Calculated properties

At the level of a mean-field microkinetic model on rev-vdW-DF2 (worse than guessing on published processes), thermal ALD of NiAl on Al/Ni-terminated NiAl(110) from Ni(CH2CHCH2)2, then AlH(CH3)2 (doses: 10 Pa for 2 s then 100 Pa for 10 s, with 5 s purges) (remark: this model missed its lab check; growth from the precursor alone may be false; the model has no sink for the precursor's carbon, so any that stays limits growth; saturation is unsure, as dense layers rebuild the surface; no growth of NiAl, with solid C favoured; that may be false, as this functional puts deposition too far uphill) shows a net Al GPC at 100 °C of 0.00 atoms/nm² and a net Ni GPC at 100 °C of 0.00 atoms/nm².

At the level of a mean-field microkinetic model on RPBE//rev-vdW-DF2 (worse than guessing on published processes), thermal ALD of Ni2Al3 on Al-terminated Ni2Al3(10-11) from Ni(EtCp)2, then AlH3(N(CH3)3) (doses: 10 Pa for 2 s then 100 Pa for 10 s, with 5 s purges) (remark: this model missed its lab check; the model has no sink for the precursor's carbon, so any that stays limits growth; the cycles deposit an excess of the co-reactant's metal; the co-reactant alone keeps depositing its own metal) shows a net Al GPC at 400 °C of 1e+07 atoms/nm² and a net Ni GPC at 400 °C of 0.00 atoms/nm².